First-principles data

Bi3SbSe6 (Pmc2_1), scheme: MBD-FI, parts: layers by HSE06+TS (on r2SCAN+rVV10's structures) -> exfoliation energy in HSE06+TS 21.8 meV/Å²
Ga2TeSe (R3m), scheme: MBD-FI, parts: layers by HSE06+TS (on r2SCAN+D3's structures) -> exfoliation energy in HSE06+TS 19.4 meV/Å²